Calculated properties

## Cd4Hg2SeSTe4 (#5)
r2SCAN results
formation energy: -0.46 eV per atom

## Si7CGe6 (Cm)
PBE results
formation energy: 0.14 eV per atom

## Ga4Sc3AlO12 (#1)
r²SCAN+rVV10 results
formation energy: -2.89 eV per atom

## CdTiBr6, 2D slab
PET-OMat-S (machine-learned potential) results
formation energy: -1.20 eV per atom

## ZnSc2O4 (#160)
MACE-MPA-0 (machine-learned potential) results
formation energy: -3.03 eV per atom

## Tl2CO (#156)
MACE-MPA-0 (machine-learned potential) results
formation energy: 0.43 eV per atom

## In4Sb3As (P-43m)
PBE results
formation energy: -0.14 eV per atom

## pyrite-type RhTe2
rVV10 results
remark: doubtful: it includes the strain energy of another functional's geometry
formation energy: -0.31 eV per atom

## ordered W0.5Mo0.5N (#156)
r2SCAN results
formation energy: -0.17 eV per atom

## TaNbW2S2O6 (#8)
PBEsol results
formation energy: -1.78 eV per atom

## Sn4S3Se3Te2 (Pm)
PBE results
remark: doubtful: it includes the strain energy of another functional's geometry
formation energy: -0.23 eV per atom

## FeCo3PtNi3 (#25)
MACE-MPA-0 (machine-learned potential) results
formation energy: -0.04 eV per atom

## BeAlB (F-43m)
PBEsol results
formation energy: -0.05 eV per atom

## In6AlGaN8 (#8)
PBE results
formation energy: -0.12 eV per atom

## SnPbSi3Ge5 (#8)
r2SCAN results
formation energy: 0.11 eV per atom

## ordered Mg0.5Zn0.5O (#123)
MACE-MPA-0 (machine-learned potential) results
formation energy: -2.14 eV per atom

## Pb2Sn2Te3Se (#139)
rev-vdW-DF2 results
remark: doubtful: it includes the strain energy of another functional's geometry
formation energy: -0.36 eV per atom

## α-SnS, 2D slab, 1 layer
rev-vdW-DF2 results
formation energy: -0.46 eV per atom

## CoPtRhCuAl8 (Cmmm)
PBE results
formation energy: -0.44 eV per atom

## Hf2Zr3SiCN3 (#44)
PBEsol results
formation energy: -1.32 eV per atom

## ZrSn3O8 (#121)
PBE results
formation energy: -1.98 eV per atom

## CdCl2 (#166)
r2SCAN results
remark: doubtful: it includes the strain energy of another functional's geometry
formation energy: -1.34 eV per atom
observed: formation enthalpy = -391.5 kJ/mol (C19, 298.15 K)

## Ba2N (#166)
AM05 results
formation energy: -0.63 eV per atom

## HfZrSeS3O2, 2D slab
PBE results
formation energy: -1.48 eV per atom

## Sn2Pb2Ge4SeS7 (#8)
rVV10 results
formation energy: -0.51 eV per atom

## Hf2VRe3 (#194)
SevenNet-l3i5 (machine-learned potential) results
formation energy: -0.42 eV per atom

## Si2CSn (#8)
PBEsol results
formation energy: 0.31 eV per atom

## BiSbTe3 (C2/m)
PET-OMAD-S+D3(BJ) (machine-learned potential) results
formation energy: -0.17 eV per atom

## Ti4CrWN6 (C2/m)
PBE results
formation energy: -1.22 eV per atom

## BaSnPCl (#160), 2D slab, 1 layer
LAK results
remark: doubtful: it includes the strain energy of another functional's geometry
formation energy: -1.27 eV per atom

## ordered AlP0.125As0.875 (#8)
PBE results
formation energy: -0.50 eV per atom

## GaAl4Sb5 (Imm2)
PBE+D4 results
formation energy: -0.10 eV per atom